Crystal & Space group & Case & Method & Remark & Result \\
\hline
2H-molybdenum disulfide & P6_3/mmc, No. 194 & nitrogen–chlorine complex (N_{S}–Cl_{S}), 2H polytype, at the measured lattice, charge 0, C3v symmetry, local vibrational mode: the 2nd highest of 3 & PBEsol & - & harmonic wavenumber 561 cm-1 \\
hydroxylated (101) face of α-cristobalite SiO2 with 4.9 OH nm⁻² present as single silanols & - & band of the Si-O stretch of OH bonded to Si (mixed with the bend of OH bonded to Si; motion of the slab's own bonds; 6 modes per cell) at the reacting site before the step Mo(CO)6 → Mo(CO)5* + CO, 1.6 nm² cell & r2SCAN+rVV10 & such values missed their lab check in r2SCAN+rVV10 & harmonic wavenumber (intensity-weighted mean) 916 cm-1; harmonic wavenumber with D in place of H 884 cm-1 \\
Ir(111), with a quarter layer of O in fcc hollows (2×2) & - & band of the rock of CH3 bonded to C (mixed with the C-C stretch of CH3 bonded to C; one mode per cell) at the reacting site after the step Ru(EtCp)2 → C14H17Ru* + H* (Ru(EtCp)2 dissociates at a C-H bond of an ethyl's CH3), 1.0 nm² cell & rev-vdW-DF2 & such values missed their lab check in r2SCAN+rVV10; the product may have lower forms & harmonic wavenumber 1052 cm-1 \\
bare Ru(0001) & - & band of the antisymmetric Si-C stretch of CH3 bonded to Ru and Si (one mode per cell) at the reacting site before the step SiMe3* → SiMe2* + Me* (earlier: SiMe3(NMe2) dissociates at its bond to NMe2), 1.0 nm² cell & r2SCAN+rVV10 & such values missed their lab check in r2SCAN+rVV10 & harmonic wavenumber 613 cm-1; harmonic wavenumber with D in place of H 578 cm-1 \\
OH-terminated amorphous InGaZnO4 (6.9 OH nm⁻²) & - & band of the W-O stretch of O bonded to Ga and W (mixed with the Ga-O stretch of O bonded to Ga and W; one mode per cell) at the reacting site after the step O-H* + WF6 → O-WF5* + HF, 1.2 nm² cell & PBEsol & such values missed their lab check in r2SCAN+rVV10; one small patch, and a learned potential made the glass; the product may have lower forms & harmonic wavenumber 851 cm-1 \\
uncovered GaN(10-10) & - & band of the antisymmetric N-C stretch of CH3 bonded to N (one mode per cell) at the reacting site after the step SiMe3(NMe2) → SiMe3* + NMe2*, 1.0 nm² cell & r2SCAN+rVV10 & the product may have lower forms & harmonic wavenumber 1179 cm-1; harmonic wavenumber with D in place of H 1175 cm-1 \\
cubic indium phosphide & F-43m, No. 216 & hydrogen–nitrogen complex (H_{i}–N_{P}), charge +1, C3v symmetry, local vibrational mode: the 2nd highest of 4, a bend or wag of H across its bond to N, 2-fold degenerate & RPBE at r2SCAN's lattice & - & harmonic wavenumber (64-site cell, one k-point) 792 cm-1 \\
bare W(110) & - & band of the umbrella of CH3 bonded to C (mixed with the scissor of CH2 bonded to C and Ru; C-C stretch of CH2 bonded to C and Ru; the lower in wavenumber of 2 such; one mode per cell) at the reacting site after the step Ru(dmbd)(CO)3 → Ru(dmbd)(CO)2* + CO* (dmbd = 2,3-dimethylbutadiene), 1.1 nm² cell & rev-vdW-DF2 & such values missed their lab check in r2SCAN+rVV10; the product may have lower forms & harmonic wavenumber 1324 cm-1 \\
β-Si3N4(0001) surface terminated with 6.0 OH and 6.0 NH per nm² & - & loss peak (mostly the N-H stretch of hydrogen-bonded NH bonded to two Si) in the infrared difference spectrum (after less before, reacting groups only, field normal to the surface, 20 cm-1 line width) of the step O-H* + SiMe3(NMe2) → O-SiMe3* + HNMe2, 1.5 nm² cell & r2SCAN+rVV10 & such values missed their lab check in r2SCAN+rVV10; the product may have lower forms & harmonic wavenumber 3406 cm-1 \\
otherwise H-terminated Si(111) & - & band of the symmetric Ge-H stretch of GeH3 bonded to Si (2 modes per cell) at the reacting site after the step Ge2H6(g) → GeH3* + GeH3* (at two neighbouring top atoms (bare Si and bare Si)), 1.2 nm² cell & rev-vdW-DF2 & the product may have lower forms & harmonic wavenumber (intensity-weighted mean) 2043 cm-1 \\
wurtzite beryllium oxide & - & hydrogen–vacancy complex (H_{i}–V_{Be}), charge -1, Cs symmetry, local vibrational mode: the 3rd highest of 3, a bend or wag of H across its bond to O & HSE06 at r2SCAN's lattice & its lab check passed, but had no case like this; may lie within the host's longitudinal optical band & harmonic wavenumber 1115 cm-1 \\
aminated monoclinic HfO2(001), with 3.8 bridging NH2 and 3.8 bridging OH per nm² & - & band of the rock of NH2 bonded to two Hf (2 modes per cell) at the reacting site before the step N-H* + MoO2Cl2 → N-MoO2Cl* + HCl, 1.1 nm² cell & rev-vdW-DF2 & such values missed their lab check in r2SCAN+rVV10 & harmonic wavenumber (intensity-weighted mean) 574 cm-1 \\
zinc-blende GaAs & F-43m & Be on Ga's site next to Si on Ga's site, charge 0, Cs symmetry, local vibrational mode: the 2nd highest of 6 & HSE06 at r2SCAN's lattice & - & harmonic wavenumber (64-site cell, one k-point) 484 cm-1 \\
hexagonal lanthanum oxide & P-3m1, No. 164 & silicon substituting for lanthanum (Si_{La}), charge +1, nearly C3v symmetry, local vibrational mode: the 2nd highest of 3, mostly of atoms other than the defect's Si & r2SCAN & its lab check passed, but had no case like this & harmonic wavenumber 800 cm-1; harmonic wavenumber (³⁰Si in place of ²⁸Si at the defect's Si) 799 cm-1 \\
3C-silicon carbide & F-43m, No. 216 & silicon self-interstitial (Si_{i}), 3C polytype, charge 0, C2v symmetry, local vibrational mode: the highest of 4, mainly a stretch of C-Si & PBEsol at r2SCAN's lattice & may lie within the host's longitudinal optical band & harmonic wavenumber 999 cm-1 \\
wurtzite aluminum nitride & P6_3mc, No. 186 & calcium–boron complex (Ca_{Al}–B_{Al}), charge +1, C1 symmetry, local vibrational mode: the highest of 2, mainly a stretch of N-B & PBEsol at r2SCAN's lattice & - & harmonic wavenumber 1109 cm-1 \\
hydroxylated α-Al2O3(0001) slab bearing 15.3 bridging OH per square nanometer of surface & - & band of the Al-O stretch of OH bonded to two Al (one mode per cell) at the reacting site after the step O-H* + O-SiMe2(NMe2)* → (O)2SiMe2* + HNMe2 (earlier: SiMe2(NMe2)2 binds at O-H and loses NMe2 as HNMe2), 1.4 nm² cell & PBEsol & such values missed their lab check in r2SCAN+rVV10; the product may have lower forms; less sure, as it couples to atoms that were held & harmonic wavenumber 643 cm-1 \\
bare molybdenum (110) substrate & - & band of the C-H stretch of CH3 bonded to Mo and Si (the 2nd highest in wavenumber of 3 such; one mode per cell) at the reacting site after the step SiHMe3 → SiMe3* + H*, 1.1 nm² cell & PBEsol & such values missed their lab check in r2SCAN+rVV10; the product may have lower forms & harmonic wavenumber 2445 cm-1 \\
CuAu-I ordered InGaAs2 & P-4m2 & Si on In's site next to a vacancy of Ga, In and Ga in alternate (001) planes (the real alloy is mostly random), charge -2, C1 symmetry, local vibrational mode: the 3rd highest of 3 & r2SCAN & - & harmonic wavenumber 334 cm-1; harmonic wavenumber (64-site cell, one k-point) 335 cm-1; harmonic wavenumber (³⁰Si in place of ²⁸Si at the defect's Si) 325 cm-1 \\
rhombohedral LaAlO3 & R-3c & Ca on La's site next to interstitial H, charge 0, C1 symmetry, local vibrational mode: the 2nd highest of 3, a bend or wag of H across its bond to O & HSE06 at r2SCAN's lattice & - & harmonic wavenumber 1117 cm-1 \\
zinc-blende gallium antimonide & F-43m, No. 216 & vacancy–silicon complex (V_{Sb}–Si_{Sb}), charge +2, Cs symmetry, local vibrational mode: the 2nd highest of 3 & RPBE at r2SCAN's lattice & - & harmonic wavenumber (64-site cell, one k-point) 365 cm-1 \\
bixbyite indium oxide & Ia-3, No. 206 & nitrogen–gallium complex (N_{O}–Ga_{In}), charge +3, C1 symmetry, local vibrational mode: the only one, mainly a stretch of O-N & HSE06 at r2SCAN's lattice & its lab check passed, but had no case like this & harmonic wavenumber 1547 cm-1 \\
diamond (carbon) & - & hydrogen–carbon complex (H_{i}–C_{i}), charge 0, Cs symmetry, local vibrational mode: the highest of 7, mainly a stretch of C-H & HSE06 at r2SCAN's lattice & - & harmonic wavenumber 3822 cm-1 \\
cubic yttrium oxide & - & hydrogen–germanium complex (H_{i}–Ge_{Y}), charge +2, C1 symmetry, local vibrational mode: the 2nd highest of 3 found about its light atoms, a bend or wag of H across its bond to O & r2SCAN & - & harmonic wavenumber 962 cm-1; harmonic wavenumber (D in place of the defect's H) 718 cm-1; harmonic wavenumber (¹⁸O in place of ¹⁶O at an O 0.99 Å from the defect's H) 960 cm-1 \\
uncovered MgO(100) & - & band of the rock of CH3 bonded to Si (mixed with the antisymmetric Si-C stretch of CH3 bonded to Si; the 2nd highest in wavenumber of 3 such; one mode per cell) at the reacting site after the step SiMe3(NMe2) → SiMe3* + NMe2*, 1.4 nm² cell & rev-vdW-DF2 & such values missed their lab check in r2SCAN+rVV10; the product may have lower forms & harmonic wavenumber 769 cm-1 \\
sphalerite-type cadmium telluride & - & hydrogen–vacancy complex (H_{i}–V_{Cd}), charge +1, Cs symmetry, local vibrational mode: the 2nd highest of 3 found about its light atoms, a bend or wag of H across its bond to Te & r2SCAN & - & harmonic wavenumber 381 cm-1; harmonic wavenumber (64-site cell, one k-point) 390 cm-1; harmonic wavenumber (D in place of the defect's H) 272 cm-1 \\
diamond-cubic germanium & - & bismuth–boron complex (Bi_{Ge}–B_{Ge}), at the measured lattice, charge 0, C3v symmetry, local vibrational mode: the highest of 2, 2-fold degenerate & r2SCAN & - & harmonic wavenumber 561 cm-1; harmonic wavenumber (64-site cell, one k-point) 545 cm-1; harmonic wavenumber (¹⁰B in place of ¹¹B at the defect's B) 587 cm-1 \\
bare Rh(111) & - & band of the symmetric Hf-Cl stretch of Cl bonded to Hf and Rh (one mode per cell) at the reacting site after the step HfCl4 → HfCl3* + Cl*, 1.0 nm² cell & PBEsol & such values missed their lab check in r2SCAN+rVV10; the product may have lower forms & harmonic wavenumber 310 cm-1 \\